DFT results

Task: estimate the PBEsol result for Si: the Si(001) surface with 2 Br and 1 H added, and 2 Si removed, structure b3232c.
Answer: energy change from the start -0.03 eV